First-principles data

Crystal, Case, Method, Remark, "Hf 4f7/2 binding energy (referenced to the vacuum level of the adsorbate-free surface, calibrated to one measured line) [eV]"
bare monoclinic HfO2(001), "surface Hf atom (bonded to 6 O, and to Cl of the adsorbate; 1.1 Å below the adsorbate-free surface's top heavy atom) beside intact adsorbed ZrCl4, coverage 0.95 per nm²", r2SCAN ΔSCF on r2SCAN+rVV10 geometries, "its lab check passed, but had no case like this; the surface is metastable, as it has a lower form; partly dissociated, with a bond stretched by over 18%; its calibration, in a metal, may not carry over; a bond of the surface opens; less sure for a transition metal in a compound", 22.28